First-principles data

Calculations on the TS for inward diffusion of H at Si-terminated PtSi(011) (axes b < a < c, the most weakly bound atom of an adsorbed layer of 10.1 H atoms/nm² (8 per cell), with the others left on the surface, between its most stable site on the surface and that up to 2.37 Å deep) with rev-vdW-DF2 yield a z(H) − z(top atoms of clean surface) of -1.72 angstrom, a distance between H and the closest Pt atom of 1.70 angstrom, a d(H–H) to the nearest other atom of the adlayer of 3.54 angstrom and a Bader charge on H of -0.01 e. Calculations on N_i–Ti_Hf in m-HfO2 (charge +2, C1 symmetry) with PBEsol at r²SCAN's lattice yield a mean separation of the defect's nitrogen atom from 2 neighbouring oxygen atoms of 1.362 angstrom. With rev-vdW-DF2, we obtain for CH2CHCCCHCHC/Ir(100) a d_min(C–Ir), adsorbate C to surface Ir of 1.90 angstrom and a longest C-C bond length in the adsorbate of 1.49 angstrom. With r²SCAN+rVV10, we obtain for the band of the bend of OH bonded to Si (mixed with the motion of the slab's own bonds; the 3rd highest in wavenumber of 3 such; one mode per cell) at the reacting site before the step O-H* + SiMe3(NMe2) → O-SiMe2(NMe2)* + CH4 on amorphous SiO2 with 4.1 OH/nm² (1.5 nm² cell) (remark: one small patch, and a learned potential made the glass; less sure, as it couples to atoms that were held) a relative contribution of the named vibration to the band of 69 %. With r²SCAN+rVV10, we obtain for the reaction O-H* + ZnEt2 → O-ZnEt* + C2H6 (first ligand exchange) on hydroxylated monoclinic ZrO2(-111) with 2.3 singly coordinated (terminal) OH, 2.3 bridging OH and 2.3 H2O per nm² (1.33 nm² cell) (remark: other bonds change too) a d(H–C) at the TS (bond formed) of 1.45 angstrom, a d(Zn–O) at the TS (bond formed) of 2.05 angstrom, a TS bond length of the O–H bond that is cleaved of 1.21 angstrom, a TS bond length of the Zn–C bond that is cleaved of 2.13 angstrom and a lower limit of the transition-state imaginary frequency of 989 cm-1. With rev-vdW-DF2, we obtain for the decomposition of Si2Cl6* to SiCl2SiCl3* + Cl* over silicon-terminated Mo3Si(110) with preadsorbed fluorine (14.8 atoms/nm²) (1.35 nm² cell) (remark: this method missed its lab check on clean surfaces' barriers; the surface itself rearranges; the layer rearranges into a lower form than its reference; the layer has a lower arrangement that the search missed; counts from the reactant's rearranged layer; the top may be too high, as its layer is in a higher form than the reactant's; may include a further rebuilding of the surface; a lower path may have been missed) an activation energy from the adsorbed reactant of 2.43 eV. Calculations on the band of the antisymmetric C-H stretch of CH3 bonded to N (4 modes per cell) at the reacting site after the step SiMe3(NMe2) → SiMe3* + NMe2* on bare Au(111) surface (1.2 nm² cell) with GGA-PBEsol (remark: the real surface's full reconstruction is left out; the product may have lower forms) yield an avg. bond length (stretching bonds) of 1.110 angstrom. Calculations on the reaction N-H* + SiHCl3 → N-SiHCl2* + HCl (first ligand exchange) on β-Si3N4(0001) bearing 6.0 NH2 groups and 6.0 NH groups per nm² (1.50 nm² cell) with ωB97M-V//r²SCAN+rVV10 (remark: r2SCAN+rVV10 missed its lab check on barriers; a lower path may exist) yield a forward reaction barrier from the adsorbed state of 0.60 eV and a maximum uphill energy along the full pathway through desorption, from any state to any later one of 0.60 eV. With GGA-PBEsol, we obtain for polar orthorhombic (Pca21) HfO2 with Lu on 6.25% of the cation sites and compensating vacancies on 1.56% of the O sites ((001) film at -2% biaxial strain, one quasi-random Hf30Lu2O63 cell, single domain, axis 1 the long one and 3 along the polarization as counted from fluorite) (remark: not checked against measurements) an e33 of -0.68 C m⁻², an e31 of -0.66 C m⁻², an e32 of -1.34 C m⁻², an e15 of 0.01 C m⁻² and an e24 of 0.79 C m⁻². Calculations on the reaction Al(dmap)* → Al* + dmap* on Al/Cu-terminated θ-CuAl2(101) (dmap: 1-dimethylamino-2-propoxide) with rev-vdW-DF2 (remark: the saddle has no imaginary mode on a rigid slab) yield a transition-state Al–N bond length for the bond being broken of 3.16 angstrom, a transition-state net Bader charge of the adsorbate of -0.66 e and a ZPE(TS) − ZPE(reactant state) of -0.06 eV. Calculations on Sb_Sn–In_Sn in rutile SnO2 (charge +1, spin 1/2, about Cs symmetry) with PBEsol on HSE06 geometries yield a net unpaired spin on all indium atoms combined of 0.00 electrons, a net unpaired spin on all oxygen atoms combined of 1.03 electrons, a net unpaired spin on all antimony atoms combined of 0.00 electrons and a net unpaired spin on all tin atoms combined of -0.03 electrons. With r²SCAN ΔSCF on r²SCAN+rVV10 geometries, we obtain for a Cl atom (in Cl3Ti; bonded to Ti, and to W of the surface) of the adsorbed product of the step TiCl4 → TiCl3* + Cl* on W(110), with half a layer of O in threefold hollows (2×1) (coverage 0.88 per nm²) (remark: not checked against measurements; the product may have lower forms) a Cl 2p3/2 binding energy shift relative to Cl bonded to Ti in gas-phase TiCl4 (work function of the adsorbate-free surface added) of -2.00 eV, a Cl 2p3/2 BE shift, initial-state part (adsorbate-free surface WF added, reference: Cl bonded to Ti in gas-phase TiCl4) of 0.42 eV and an electronic relaxation part of the work-function-corrected chlorine 2p3/2 XPS shift vs. Cl attached to Ti in TiCl4 vapour (Φ of the adsorbate-free surface added) of -2.42 eV.